First-principles data

crystal & space group & case & functional & remark & result & experiment \\
\hline
InAlGa3Sb5 & Cm, no. 8 & - & MGGAC & - & onset energy of strong light absorption (abs. coeff. 10/μm) 2.327 eV; reflectance R at λ = 589 nm 35.61 %; n(589 nm) 3.947; n(193 nm) 0.970; imaginary refractive index (193 nm) 2.391 & - \\
LuBiO$_{4}$ & C2/c, monoclinic & neutral Lu vacancy, 24-atom cell & SCAN+rVV10 & - & calculated highest occupied to lowest unoccupied eigenvalue gap 0.302 eV & - \\
AgAlSe$_{2}$ & Pna2$_{1}$, orthorhombic & - & LDA & doubtful: it includes the strain energy of another functional's geometry & enthalpy of formation -0.56 eV per atom & - \\
Ni5AsTe2 & I4/mmm & - & r2SCAN+rVV10 & - & electronic DOS in a window of about ±0.2 eV centered on the Fermi energy 0.669 states/eV per atom & - \\
Rh$_{2}$Pt(110) slab & I4/mmm, tetragonal & 9.5 Å film & PBEsol & - & surface energy γ 2.66 J/m2 & - \\
MgZn5S5Se & P3m1 & neutral S vacancy (site 1 of 5), 36-atom cell, from the pure elements & MACE-MPA-0 (machine-learned potential) & - & ΔE$_{f}$ 3.68 eV & - \\
Co$_{2}$PtPd(110) slab & P4/mmm, tetragonal & 3.7 Å film & HSE06 & doubtful: the cells may be in different spin or electronic states, so their differences needn't come from the stated change & electronic DOS in a window of about ±0.2 eV centered on the Fermi energy 0.226 states/eV per atom; electron spin polarization in an energy window around E$_{F}$ -17.81 %; largest single-site spin moment (m$_{max}$) 2.561 μB & - \\
Hf$_{4}$AuGaN$_{2}$ & P$\bar{6}$m2, hexagonal & Al on the Ga site, 1 in 4 & PBEsol & - & energy of substitution 0.29 eV & - \\
Y2Ni4Ga3Si & P-4m2 & neutral Y vacancy, 30-atom cell & r²SCAN & - & average nearest-neighbor outward relaxation at the defect site -0.022 Å; maximum host-atom displacement 0.234 Å & - \\
IrPdGe$_{2}$ & Pmn2$_{1}$, orthorhombic & - & HSE06 & doubtful: it includes the strain energy of another functional's geometry & enthalpy of formation -0.55 eV per atom & - \\
MnAu2Al & P4/mmm & neutral Mn-on-Al antisite, 32-atom cell, from the pure elements & r2SCAN+rVV10 & not the ground state; doubtful: it includes the strain energy of another functional's geometry & ΔE$_{f}$ 0.02 eV & - \\
Mg$_{4}$La$_{3}$Sc & P4/mmm, tetragonal & neutral La vacancy (next to 6 La and 8 Mg), 32-atom cell, from the pure elements & PBEsol & - & ΔE$_{f}$ 1.62 eV & - \\
Pt$_{2}$ZnGe$_{2}$ & P$\bar{3}$m1, trigonal & - & PBEsol & - & lowest q = 0 optical phonon frequency ν$_{opt}$ (minus sign if imaginary) 44.19 cm-1 & - \\
Fe$_{4}$Pt$_{3}$Cu$_{2}$ & C2/m, monoclinic & - & PBEsol & - & enthalpy of formation -0.08 eV per atom & - \\
Ca$_{2}$TiIr$_{3}$ & P6$_{3}$/mmc, hexagonal & neutral Ti vacancy, 36-atom cell, from the pure elements & PBEsol & - & ΔE$_{f}$ 3.36 eV & - \\
YWN3 & C2/c & (001) surface, 8.7 Å film & PBEsol & - & surface energy γ 1.65 J/m2 & - \\
CaO$_{2}$(010) slab & Pna2$_{1}$, orthorhombic & 7.2 Å film & PET-OMat-S (machine-learned potential) & - & surface energy γ 1.15 J/m2 & - \\
CsLiCdTe$_{2}$(100) slab & I$\bar{4}$m2, tetragonal & 4.6 Å film & r²SCAN & - & electron affinity (EA) 2.35 eV & - \\
Ta4Mo3 & R3m & - & v2-sregTM & - & electronic DOS in a window of about ±0.4 eV centered on the Fermi energy 0.841 states/eV per atom & - \\
Ga$_{3}$Al$_{5}$N$_{7}$As & Cm, monoclinic & neutral Li at an interstitial site, 32-atom cell, from the pure elements & r²SCAN & doubtful: the cell may not be fully relaxed & ΔE$_{f}$ 1.87 eV & - \\
Rb4TeSSe4 & Cm & - & r²SCAN & - & average electron effective mass 0.52 m_e & - \\
BaGeP$_{2}$(110) slab & I$\bar{4}$2d, tetragonal & 5.1 Å film & HSE06 & - & calculated bandgap energy 1.85 eV & - \\
TaNb3C2 & Pmn21 & neutral Nb-on-Ta antisite, 24-atom cell & r²SCAN & - & average nearest-neighbor outward relaxation at the defect site 0.009 Å; maximum host-atom displacement 0.011 Å & - \\
RbPS$_{3}$(110) slab & Immm, orthorhombic & 21.4 Å film & LDA & - & ionization energy 5.33 eV & - \\
SrPbTi$_{2}$O$_{6}$ & P$\bar{1}$, triclinic & neutral Ti vacancy (site 1 of 2), 40-atom cell & DSH & doubtful: the moment doesn't fit the electron count, so bands are partly filled on this k-mesh & calculated largest energy gap near the Fermi level 2.527 eV; calculated highest occupied to lowest unoccupied eigenvalue gap 0.000 eV; net spin magnetic moment per cell 1 μB; largest single-site spin moment (m$_{max}$) 0.929 μB & Pb0.5Sr0.5TiO3 (alloy): optical gap 3.55 eV (film) \\
Ti3Sn & Pm-3m & Pt substituting for Sn, 25% Pt & HSE06 & - & electronic DOS in a window of about ±0.4 eV centered on the Fermi energy 0.907 states/eV per atom & - \\
La$_{6}$SiGe$_{2}$Se$_{3}$ & P$\bar{1}$, triclinic & Sb on the Ge site, 1 in 6 & PBEsol & - & energy of substitution -0.97 eV & - \\
Zr$_{4}$CuC$_{2}$N & R$\bar{3}$m, rhombohedral & - & LDA & - & electronic DOS in a window of about ±0.4 eV centered on the Fermi energy 0.524 states/eV per atom & - \\
FrCdI3 & C2/m & (001) surface, 18.2 Å film & PBEsol & - & electron affinity (EA) 2.99 eV & - \\
Mg3HgZn4Te8 & P3m1 & neutral Zn-on-Mg antisite (site 2 of 3), 48-atom cell & HISS & - & calculated largest energy gap near the Fermi level 1.736 eV; calculated highest occupied to lowest unoccupied eigenvalue gap 1.736 eV & - \\
Ni$_{3}$Si$_{4}$(010) slab & C2/m, monoclinic & 9.0 Å film & LDA & - & electronic DOS in a window of about ±0.2 eV centered on the Fermi energy 0.434 states/eV per atom & - \\
MnPt$_{5}$Ni$_{6}$(010) slab & Cmmm, orthorhombic & 5.6 Å film & PBEsol & - & electronic DOS in a window of about ±0.2 eV centered on the Fermi energy 1.651 states/eV per atom; electron spin polarization in an energy window around E$_{F}$ -21.98 %; largest single-site spin moment (m$_{max}$) 3.032 μB & - \\